Computed values

perovskite CaTiO$_{3}$ with 1 Ga and 1 Ta both substituting for Ti per 8 formula units, lowest arrangement found, stress-free, space group P1 by r2SCAN+rVV10 (remark: not checked against measurements) → mean bond length of Ca 2.461 Å, shortest bond of Ca 2.296 Å, effective coordination number of Ca 7.6, largest displacement of Ca from its ideal site 0.30 Å, mean bond length of Ti 1.954 Å, shortest bond of Ti 1.887 Å